First-principles data

PBEsol ΔSCF on r2SCAN+rVV10 geometries run on bare amorphous InGaZnO4, surface Zn atom (bonded to 3 O, and to O of the adsorbate; 1.6 Å below the adsorbate-free surface's top heavy atom) beside intact adsorbed hexafluoroacetylacetone (enol), coverage 0.86 per nm² (remark: its lab check passed, but had no case like this; one small patch, and a learned potential made the glass; its calibration, in a metal, may not carry over; at best metastable, as a reacted form is lower; a bond of the surface opens) finished: binding energy Eb of the zinc 2p3/2 level with respect to the vacuum level of the surface without adsorbates (calibrated to one measured line) = 1027.17 eV